Calculated properties

compound & symmetry & case & method & remark & result \\
\hline
Ir1 Ni2 Pt2 Si4 & P3m1 & - & PBE & - & density of states N(E) averaged over approximately E_F ± 0.2 eV 0.433 states/eV per atom \\
Sn3SiGe4 & P-43m & +1.2% biaxial strain in the (001) plane & optB88-vdW & - & density of states N(E) averaged over approximately E_F ± 0.2 eV 0.020 states/eV per atom \\
Cu2 Ni1 Ru1 & P4/mmm & under 6 GPa pressure & PBE & - & density of states N(E) averaged over approximately E_F ± 0.2 eV 1.230 states/eV per atom \\
Ag1 Cu2 Ni1 & P2_1/m & (010)-plane biaxial strain: -2% & LDA & - & density of states N(E) averaged over approximately E_F ± 0.2 eV 0.465 states/eV per atom \\
ordered CdSe0.8Te0.2 & C2/m & - & PBEsol & doubtful & density of states N(E) averaged over approximately E_F ± 0.2 eV 0.187 states/eV per atom \\
Al2 Mn1 Ni1 & P4/mmm & - & PBE & - & density of states N(E) averaged over approximately E_F ± 0.2 eV 0.450 states/eV per atom; mean Fermi velocity ⟨v_F⟩ 4.447 10⁵ m/s; spin polarisation near the Fermi level -22.34 %; largest on-site spin moment 2.198 μB \\
Ag1 As1 Br1 Ni1 & R3m & under 3 GPa pressure & PBE+SOC & - & density of states N(E) averaged over approximately E_F ± 0.2 eV 0.631 states/eV per atom; mean Fermi velocity ⟨v_F⟩ 3.372 10⁵ m/s \\
Hf1 N3 Zr2 & I4/mmm & at the lattice parameters of HfTi2N3 & PBE & - & density of states N(E) averaged over approximately E_F ± 0.2 eV 0.273 states/eV per atom \\
Ba2 O6 Ru1 Sn1 & P4/mmm & - & PBEsol & - & density of states N(E) averaged over approximately E_F ± 0.2 eV 0.430 states/eV per atom \\
Hf1 Se4 Ta1 & - & 2D form, biaxial in-plane strain ε = +1% & WC & - & density of states N(E) averaged over approximately E_F ± 0.2 eV 0.385 states/eV per atom \\
VTaCSi & R3m & +2% uniaxial strain along [0001], other dimensions held & PBE & - & density of states N(E) averaged over approximately E_F ± 0.2 eV 0.911 states/eV per atom; mean Fermi velocity ⟨v_F⟩ 3.405 10⁵ m/s; strain energy per atom 4.203 meV atom⁻¹; uniaxial stress (+ tensile, − compressive) 5.356 GPa \\
S2 Sn1 Zr1 & R-3m & under 2 GPa pressure & r²SCAN & - & density of states N(E) averaged over approximately E_F ± 0.2 eV 0.522 states/eV per atom; mean Fermi velocity ⟨v_F⟩ 5.793 10⁵ m/s \\